Computed values

Calculations on KFeO6I (P312) (at 5 GPa) with M08-SO yield an onset of strong absorption (10 per μm) of 6.346 eV, a reflectance at 589 nm of 7.741 %, a refractive index at 589 nm of 1.771, an extinction coefficient at 589 nm of 0.000, a refractive index at 193 nm of 2.228 and an extinction coefficient at 193 nm of 0.267.
With r2SCAN+D3(BJ), we obtain for C3H3BrO2 (Cmc2_1) an onset of strong absorption (10 per μm) of 3.175 eV, a reflectance at 589 nm of 11.33 %, a refractive index at 589 nm of 2.015, an extinction coefficient at 589 nm of 0.000, a refractive index at 193 nm of 1.627 and an extinction coefficient at 193 nm of 0.917.
Calculations on K2Au2ZrTe4 (C222) with HSE06 yield an onset of strong absorption (10 per μm) of 2.145 eV, a reflectance at 589 nm of 31.58 %, a refractive index at 589 nm of 3.515, an extinction coefficient at 589 nm of 0.406, a refractive index at 193 nm of 2.009 and an extinction coefficient at 193 nm of 1.331.
With GGA-PBEsol, we obtain for BaSiO3 (P2_12_12_1) an onset of strong absorption (10 per μm) of 6.001 eV, a reflectance at 589 nm of 8.446 %, a refractive index at 589 nm of 1.819, an extinction coefficient at 589 nm of 0.000, a refractive index at 193 nm of 2.382 and an extinction coefficient at 193 nm of 0.351. In the lab, it shows a refractive index of 1.67.